Q: What does LDA on r2SCAN+rVV10 geometries give for an unsupported 6-cation-layer ZrO2 (101) slab cleaved from the tetragonal P42/nmc phase (3.6 × 3.6 × 5.2 Å indexing cell, p(1×2), bare, 1 Si_Zr per 91 Å² cell, dopants away from both surfaces in the middle layers) (remark: not checked against measurements)?
A: The Si solution energy E_sol (α-cristobalite as source, monoclinic ZrO2 as by-product) is 0.734 eV per Si and the abs. change in face-to-face E_vac offset (doped vs. undoped) is 0.01 eV.